Calculated properties

Q: What does DFT (PBEsol) give for Li<sub>3</sub>TaO<sub>4</sub> (space group I-42m)?
A: The static k value is 6.2.